DFT results

bare monoclinic HfO2(-111) slab, one impact of a neutral 25 eV O atom, normal incidence, impact line 0.80 Å from an O atom 1.2 Å below the top and 1.59 Å from a Hf atom 1.2 Å below the top, slab at 0 K, at peak force on the projectile by PBEsol on r2SCAN geometries (remark: not checked against measurements; one trajectory, not a mean) → potential energy (relative to the slab at rest and the projectile far away) 6.51 eV
Si(100)-2×1 fully covered by Cl-Si-Si-Cl dimers, one impact of a neutral 50 eV Xe atom, normal incidence, aimed 0.1 Å from the highest Si atom, on a line passing 0.75 Å from an Cl 1.9 Å above the top and 0.10 Å from an Si at the top, slab at 0 K, at the moment of greatest force on the projectile by r2SCAN+rVV10 on r2SCAN geometries (remark: not checked against measurements; one trajectory, not a mean) → potential energy (relative to the slab at rest and the projectile far away) 11.20 eV
rearranged form of bare β-Si3N4(0001), one impact of a neutral 5 eV Cl atom, incident along the normal, on a line that passes 1.78 Å from N 0.8 Å below the top and 0.46 Å from Si 1.9 Å below the top, slab at 0 K, at the moment of the greatest force on the projectile by r2SCAN+rVV10 on r2SCAN geometries (remark: not checked against measurements; one trajectory, not a mean) → potential energy (relative to the slab at rest and the projectile far away) 2.73 eV
bare TiN(100) slab, one impact of a neutral 50 eV Ar atom, incident along the normal, aimed at a point 0.1 Å from the highest Ti atom, on a line that passes 0.10 Å from Ti 0.2 Å below the top and 0.10 Å from N 2.2 Å below the top, slab at 0 K, at the moment of the greatest force on the projectile by PBEsol on r2SCAN geometries (remark: not checked against measurements; one trajectory, not a mean) → potential energy (relative to the slab at rest and the projectile far away) 29.17 eV
single free-standing layer of hexagonal BN, one impact of a neutral 25 eV Ar atom, incident along the normal, aimed at a point 0.1 Å from the middle of the widest gap between the top atoms, on a line that passes 1.35 Å from N at the top and 1.38 Å from B at the top, slab at 0 K, at the moment of the greatest force on the projectile by RPBE on r2SCAN geometries (remark: not checked against measurements; one trajectory, not a mean) → potential energy (relative to the slab at rest and the projectile far away) 13.32 eV
unterminated amorphous InGaZnO4, one impact of a neutral 5 eV H atom, normal incidence, impact line 0.86 Å from an O atom 2.0 Å below the top and 1.02 Å from a Zn atom 2.0 Å below the top, slab at 0 K, at peak force on the projectile by r2SCAN (remark: not checked against measurements; one trajectory, not a mean; a learned potential made the glass) → potential energy (relative to the slab at rest and the projectile far away) 4.36 eV